At the DFT-r2SCAN level, orthorhombic Na$_{2}$KBO$_{3}$ [Pmmn] shows a band gap E$_{g}$ neglecting spin-orbit coupling (r2SCAN) of 3.64 eV.
At the r2SCAN+rVV10 level, tetradymite-type Sb$_{2}$Te$_{2}$Se [R$\bar{3}$m] shows a V$_{zz}$(Se) of 3.98 ×10²¹ V/m² and a Se-site field-gradient asymmetry parameter of 0.00.